Calculated properties

Calculations on a recoiling W atom in WS2 (2H polytype, bonded to 6 S, 150-atom cell at 0 K, at r2SCAN+rVV10's lattice, kicked about 3° off the line of one of its bonds, towards that neighbour, 3° from pointing at a bonded neighbour, 130° from the c axis, on a line that passes 0.1 Å from the S atom 2.4 Å ahead, one trajectory after a recoil of 27.1 eV) with r2SCAN molecular dynamics yield an instantaneous KE of the primary recoil (t = 9.47 fs) of 23.15 eV, an instantaneous KE of the primary recoil (t = 14.15 fs) of 18.28 eV, an instantaneous KE of the primary recoil (t = 18.99 fs) of 13.33 eV, an instantaneous KE of the primary recoil (t = 28.65 fs) of 9.26 eV, an instantaneous KE of the primary recoil (t = 42.26 fs) of 9.07 eV and an instantaneous KE of the primary recoil (t = 63.83 fs) of 8.80 eV.
With r2SCAN, we obtain for gadolinium-doped HfO2 in the polar Pca2_1 phase, Gd on 12.5% of cation sites with compensating V_O on 3.12% of O sites ((001) film at -2% biaxial strain, one quasi-random Hf28Gd4O62 cell, uniform polarization reversal through the tetragonal structure) (remark: the same calculation in r2SCAN+rVV10 missed its lab check; real films switch at far lower fields) an intrinsic switching field from the maximum slope of the energy path, forward of 9.8 MV/cm and a homogeneous-switching coercive field from the path's steepest slope, backward of 3.3 MV/cm.
With r2SCAN molecular dynamics, we obtain for the recoil ejection of O from the surface of initially clean Ru(10-10) with 2.2 O atoms added per nm² (kick along the outward normal to the O atom, which has 3 O-Ru bonds to the surface and is outermost, 0.92 nm² cell at 0 K, one trajectory after a recoil of 6.315 eV) an out-of-plane kinetic energy of the oxygen atom at 6.38 fs of 4.94 eV, an out-of-plane kinetic energy of the oxygen atom at 14.24 fs of 2.74 eV, an out-of-plane kinetic energy of the oxygen atom at 24.53 fs of 1.56 eV, an out-of-plane kinetic energy of the oxygen atom at 37.46 fs of 0.87 eV, an out-of-plane kinetic energy of the oxygen atom at 55.93 fs of 0.49 eV and an out-of-plane kinetic energy of the oxygen atom at 76.79 fs of 0.33 eV.
With ωB97M-V/C-PCM//B3LYP-D4, we obtain for the aqueous-phase reaction of two molecules of HF with the low-k SiCOH model cluster Si(OH)F2–CH3 that breaks the Si–C bond (3 further explicit waters, etchant at 1 mol/L, its parts already together, an alternative to the lowest path found, associative path) (remark: this method missed its lab check) a Gibbs free energy of activation ΔG‡ at 25 °C for the greatest climb from the reactants or any previously reached minimum of 153.6 kJ mol⁻¹.
With HSE06 on r2SCAN geometries, we obtain for an O atom (bonded to 5 In at 2.22 to 2.52 Å) in glassy In2O3 (defect-free, quenched sample 6) (remark: such values missed their lab check; a learned potential made the glass) a ¹⁷O quadrupolar coupling constant C_Q of -2.93 MHz.
Calculations on Ru at the fcc Cu Σ7 (321)[-111] symmetric tilt GB (one solute atom per 0.96 nm²) with r2SCAN (remark: only its sign was checked against measurements) yield a Rice-Wang ΔW_sep per solute, no solute migration to a better surface site after cleavage (< 0 embrittling) of 0.51 eV and a change in work of separation per unit area (solute left in its as-cleaved position) of 0.09 J/m^2.
With PBE0-D3(BJ)//ωB97X-D3(BJ), we obtain for the reactant complex of the gas-phase protolysis Ru(Me-amd)2(CO)2 + CH3CH(CH3)OH → Ru(CH3CH(CH3)O)(Me-amd)(CO)2 + HMe-amd (singlet; HMe-amd: N,N'-dimethylacetamidine, Me-amd: N,N'-dimethylacetamidinate) (remark: not checked against measurements) a relative enthalpy ΔH at 298 K (isolated reactants taken as zero) of -30.7 kJ mol⁻¹.
With r2SCAN+rVV10, we obtain for α-In2Se3-type Al2S2Se QL, atomic order S-Al-Se-Al-S (bottom first) (relaxed from a polar start, fourfold metal below and sixfold above) (remark: not checked against measurements; another form is lower than the polar one) a Γ-point valence band edge referenced to the upper vacuum level of -6.958 eV and a CBM energy at the M point referenced to the top-surface vacuum level of -5.177 eV.
With HSE06-D3(BJ)//r2SCAN+rVV10 with a ωB97M-V cluster correction, we obtain for the reaction O-H* + O-GaCl2* → (O)2GaCl* + HCl (later ligand exchange; following O-H* + GaCl3 → O-GaCl2* + HCl; the grafted Ga is bonded to one O and one OH of the surface) on amorphous SiO2 with 4.1 OH per nm² (1.45 nm² cell) (remark: r2SCAN+rVV10 missed its lab check on barriers; one patch of a glass that a learned potential made) a reaction barrier of 1.45 eV.
Calculations on the reaction Ir(EtCp)(cod)* + O* → Ir(cyclo[CH2CH2CHCHCH2CHCHCH])(EtCp)* + OH* on Ir(100) (cod: 1,5-cyclooctadiene) with harmonic transition-state theory on r2SCAN+rVV10//rev-vdW-DF2 (remark: the same calculation in rev-vdW-DF2 missed its lab check on barriers) yield a log10 of the site-normalized forward rate constant in s⁻¹ at unit coverages, 200 °C of 3.6, a log10 of the site-normalized forward rate constant in s⁻¹ at unit coverages, 300 °C of 5.2 and a log10 of the site-normalized forward rate constant in s⁻¹ at unit coverages, 400 °C of 6.4.
With optB88-vdW//rev-vdW-DF2, we obtain for SiCl2N(CH3)2(ads) → N(CH3)2(ads) + SiCl2(ads) on NiSi(010) (Ni–Si termination, axis order b < a < c) (remark: not checked against measurements) a reaction energy with each species adsorbed separately of -0.28 eV.
With PBEsol, we obtain for CrSi2 in P6222, no. 180 (C40 structure, in tension along [10-10], other stresses relaxed) (remark: the same calculation in r2SCAN missed its lab check) an ideal tensile strength σ_ideal at the first Cauchy stress maximum of 25.6 GPa.
Calculations on the reaction Si-CH3 + HBr → Si-Br + CH4 of one molecule with one Si-CH3 bond in organosilicate glass (SiCOH) with CH3/Si = 1/3 (Si30C10O55H30 model) (at one 1.84 Å bond picked for a low transition state, with the attacked Si bonded to 3 O and 1 C, and the leaving C to 3 H and 1 Si at angles of 111°, 111° and 111° to the bond) with r2SCAN on r2SCAN+rVV10 geometries (remark: not checked against measurements; the glass is a bond-switching model) yield an energy of the pre-reaction complex relative to the gas-phase molecule and the bare glass of -0.15 eV.
Calculations on an O atom (bonded to 2 Ga and 1 Zn; 3.20 Å from the defect) at interstitial H (charge +1; as a hydroxyl; nearest metals Zn at 2.3 Å, Ga at 2.4 Å, Ga at 2.9 Å, Zn at 3.0 Å and Ga at 3.1 Å) in amorphous Ga-Zn-O with Ga:Zn = 2:1 with HSE06 on r2SCAN geometries (remark: such values missed their lab check; a learned potential made the glass; includes a lasting rearrangement of the glass) yield a ¹⁷O quadrupolar coupling constant C_Q of 5.47 MHz.
Calculations on the gas-phase dissociative ionization e⁻ + MnCp(CO)(NCMe) → MnCp(NCMe) + CO⁺ + 2 e⁻ (NCMe: acetonitrile) with r2SCAN-D4//ωB97X-D3(BJ) (remark: not checked against measurements; a ground state's spin is unsure) yield a thermochemical threshold at 0 K of 14.67 eV.
Calculations on the etch step (*N)2(*NH)SiF + HF(g) → (*N)(*NH)SiF2 + *NH (HF breaking the Si-N back bond (to *N)) on amorphous Si3N4 with 4.3 NH2 and 4.3 NH per nm² (at the Si that starts bonded to F at 1.61, N at 1.70, N at 1.78 and N at 1.82 Å, whose 1.78 Å bond breaks, 1.16 nm² cell) with rev-vdW-DF2//r2SCAN+rVV10 (remark: r2SCAN+rVV10 missed its lab check on barriers; a higher saddle may lie on the way; its edge-sharing tetrahedra may be unusually reactive; one patch of a glass that a learned potential made; one site of one small amorphous model; the surface is metastable, as it has a lower form) yield an E_TS (relative to separated reactants) of 0.67 eV and a reverse barrier height of 1.77 eV.
Calculations on gaseous SiClI (name: chloroiodosilylene) with binary-encounter-Bethe (BEB) theory on G0W0 levels//ωB97X-D3(BJ) (remark: not checked against measurements) yield a total cross section for ionization by electron impact at 10 eV of 0.106 Å², a total cross section for ionization by electron impact at 12 eV of 1.20 Å², a total cross section for ionization by electron impact at 15 eV of 3.40 Å², a total cross section for ionization by electron impact at 20 eV of 6.64 Å², a total cross section for ionization by electron impact at 30 eV of 10.4 Å² and a total cross section for ionization by electron impact at 50 eV of 12.5 Å².
With r2SCAN+rVV10, we obtain for interstitial F at the coincidence interface of B20 CoSi(001) with two sheets of graphene (most stable site, one solute atom per 0.77 nm², matched at 4:15 surface cells, rotated by 15°, graphene strained by 0.8% and -3%) (remark: an idealized interface, with no sites tried inside the graphene; r2SCAN probably overstates its magnetism; may not be fully relaxed; the host has moments that may be an artifact; the interface was relaxed in a higher electronic state) a minimum F-Si distance from the solute of 1.66 Å, a minimum F-Co distance from the solute of 2.10 Å, a Bader charge of the F solute of -0.90 e, an atomic magnetic moment of the F solute, Hirshfeld partitioning of 0.03 Bohr magnetons and a Voronoi volume of the F solute of 14.8 Å³.
With harmonic transition-state theory on rev-vdW-DF2, we obtain for the reaction Al(N(CH3)2)3* → Al(N(CH3)2)2* + N(CH3)2* on Al/Ni-terminated NiAl(110) precovered with 21.9 Ni per nm² (1.64 nm² cell) (remark: this method missed its lab check on clean surfaces' barriers; the program warned about an electronic state; may be too fast, as any rise to the separated fragments isn't counted) a lg(k_fwd/s⁻¹) at 200 °C of 8.6, a lg(k_fwd/s⁻¹) at 300 °C of 9.5, a lg(k_fwd/s⁻¹) at 400 °C of 10.1 and a log10 of the reactive sticking coefficient at 300 °C of 0.0.
With HSE06 on r2SCAN geometries, we obtain for substitutional Mg on the In site at the In-core 30° Shockley partial in InP in F-43m, no. 216 (Burgers vector 1/6⟨112⟩, line along ⟨110⟩, glide plane (111), core structure: glide set, with its core atoms paired along the line, one defect per 16.7 Å of line) (remark: not checked against measurements) a most stable charge state at the dislocation core with the Fermi level 65% of the way up the gap of 1 e and a most stable charge state in the bulk with the Fermi level 65% of the way up the gap of -1 e.
Calculations on the reaction Pt(CH3)2(CO)2* → Pt(CH3)2(CO)* + CO* on Si-terminated PtSi(011) (axes b < a < c) precovered with 17.7 Pt per nm² (1.58 nm² cell) with harmonic transition-state theory on r2SCAN+rVV10//rev-vdW-DF2 (remark: the same calculation in rev-vdW-DF2 missed its lab check on clean surfaces' barriers; may be too fast, as any rise to the separated fragments isn't counted) yield a log10 of the reactive sticking coefficient at 300 °C of 0.0.
With r2SCAN, we obtain for an O atom (bonded to 3 In and 1 Ga; 3.92 Å from the defect) at an O vacancy (charge 0; the missing O was bonded to 3 In and 1 Ga; nearest metals In at 1.8 Å, In at 2.0 Å, Ga at 2.1 Å, In at 2.7 Å and Ga at 3.7 Å) in amorphous In-Ga-O with In:Ga = 3:1 (remark: not checked against measurements; a learned potential made the glass; it may ionize in a larger cell; with the core hole its sign may differ) an O 1s binding energy shift without final-state effects, relative to the O average in the defect-free film of -0.05 eV and an initial-state O 1s core-level binding energy shift relative to the same atom in the defect-free structure of 0.20 eV.
Calculations on an extra Mg atom in hydrogenated amorphous carbon (a-C:H) with 36% H (charge +1, Fermi level at mid-gap, mean over cells' lowest sites) with r2SCAN (remark: not checked against measurements; the glass is a bond-switching model; charge or spin leaves the guest in some cells) yield a formation energy in the Mg-rich limit (bulk Mg reference) of 1.60 eV and a solution energy relative to an isolated Mg atom of -0.11 eV.
Calculations on Ti diffusing by the vacancy mechanism in V2N in P-31m, no. 162 (on V's site, paired with a vacancy of V, rich limits set by the pure elements or spontaneous vacancies, ignoring other compounds) with r2SCAN (remark: this method missed its lab check; a lower path may be missing; diffusion in real samples may be far faster) yield an activation energy of diffusion with equilibrium vacancies, V-rich of 5.31 eV and an activation energy of diffusion with equilibrium vacancies, N-rich of 3.67 eV.
With r2SCAN+rVV10 on rescaled r2SCAN geometries, we obtain for O bound to the Nb vacancy in NbC in Fm-3m, no. 225 (remark: not checked against measurements) a common logarithm of the vacancy content per matrix atom that puts half of the O in O–vacancy complexes at 100 °C of -51.7, a common logarithm of the vacancy content per matrix atom that puts half of the O in O–vacancy complexes at 400 °C of -28.7 and a common logarithm of the vacancy content per matrix atom that puts half of the O in O–vacancy complexes at 800 °C of -18.0.
Calculations on a free-standing (111) slab of polar orthorhombic (Pca21) HfO2 with 10 cation layers (polar axis c, with 4 H2O taken up on each face and 1 × (H⁺ taken off on the positive face and H⁺ added on the negative face) per 45 Å² cell) with r2SCAN+rVV10 (remark: not checked against measurements) yield an expansion (+) or contraction (−) of the 7–8 cation layer spacing relative to bulk (numbering starts at the face the polarization points toward) of 0.0 %, an expansion (+) or contraction (−) of the 8–9 cation layer spacing relative to bulk (numbering starts at the face the polarization points toward) of 0.0 % and an expansion (+) or contraction (−) of the 9–10 cation layer spacing relative to bulk (numbering starts at the face the polarization points toward) of -0.3 %.
With HSE06 ΔSCF on r2SCAN+rVV10 geometries, we obtain for a surface Ge atom (bonded to 3 Ge, and to N of the adsorbate; 0.4 Å below the adsorbate-free surface's top heavy atom) beside the adsorbed product of the step SiH2(NEt2)2 → SiH2(NEt2)* + NEt2* on clean Ge(100)-p(2×2) surface with asymmetric dimers (coverage 0.78 per nm²) (remark: its lab check passed, but had no case like this; a 3p hole stands in for the 3d one; the product may have lower forms) a Ge 3d5/2 core-level binding energy (CLBE, from the surface's pre-adsorption vacuum level, aligned to one measured peak) of 34.16 eV and a Ge 3d5/2 BE shift from the substrate signal of 0.33 eV.
With transition-state theory with Eckart tunneling on PBE0-D3(BJ)//ωB97X-D3(BJ), we obtain for the metathesis reaction WH(O)2Cl + AlH3 → WH2(O)2 + AlH2Cl in the gas phase (remark: not checked against measurements; in ωB97M-V at 300 °C it's limited by collisions, so only an upper bound; overstated, as the saddle lies below the reactants; the pair may be trapped as a complex) a log10 rate constant (cm3 molecule-1 s-1, 100 °C, high-P limit) of -9.4, a log10 rate constant (cm3 molecule-1 s-1, 200 °C, high-P limit) of -9.3, a log10 rate constant (cm3 molecule-1 s-1, 300 °C, high-P limit) of -9.3 and a log10 rate constant (cm3 molecule-1 s-1, 400 °C, high-P limit) of -9.3.
With r2SCAN-D4/SMD//B3LYP-D4, we obtain for the aqueous cleavage of the Ge-Si bond of GeH2F-SiH3 (a cluster model of SiGe) by water (3 further explicit waters, in pure water, direct path with no adduct) (remark: this method missed its lab check; the change with temperature is unreliable; ωB97M-V's barriers for Ge and SiGe are far above those from measured etch rates) a log10(k_Eyring/s⁻¹) per bond at 80 °C in pure water of -11.0 and a log10(k_Eyring/s⁻¹) per bond at 160 °C in pure water of -8.0.
Calculations on aqueous-phase scission of the silicon–oxygen bond in SiF3-OSi(OH)3 (a molecular model for SiO2) by the F⁻ ion (2 further explicit waters, etchant at 1 mol/L, associative path) with r2SCAN-D4/SMD//B3LYP-D4 (remark: this method missed its lab check; in ωB97M-V/SMD it lies below a neighboring minimum, so is no barrier from that side) yield a TS4 Gibbs energy ΔG referenced to the separate reactants at 25 °C (Si–O bond rupture) of -26.4 kJ mol⁻¹.
With r2SCAN, we obtain for interstitial Nb in TiSi in Pnma (remark: not checked against measurements; it pushes an atom of Ti off its site) a Nb defect formation energy (reference: elemental bulk Nb) of 5.31 eV.
Calculations on interstitial-type H defect near the boundary of non-crystalline HfO2 on non-crystalline In2O3 (2.3 Å into the amorphous In2O3 from interface 1, bonded to 1 O at charge +1, bonded to 2 In at charge -1) with HSE06 (remark: one site in one model; one charge is only metastable; includes a wider rearrangement of the stack; its depth differs with its charge; this method missed its lab check) yield a trap energy E_T − E_V for the +1/-1 transition, with respect to the a-In2O3 valence band of 3.50 eV, a (+1/-1) charge transition level below the CBM of amorphous In2O3 of -1.46 eV, a trap energy E_T − E_V for the +1/-1 transition, with respect to the a-HfO2 valence band of 3.76 eV and a (+1/-1) charge transition level below the CBM of amorphous HfO2 of 1.79 eV.